tetragonal Sr2TeO [P4/mmm]
functional: PBE
remark: doubtful: the cell and its end members may not have kept one structure
energy of mixing from SrO and SrTe in the Fm-3m structure: 572.0 meV/atom

cubic Sr4Te3O [Pm-3m]
functional: PBE
remark: doubtful: the cell and its end members may not have kept one structure
energy of mixing from SrO and SrTe in the Fm-3m structure: 345.4 meV/atom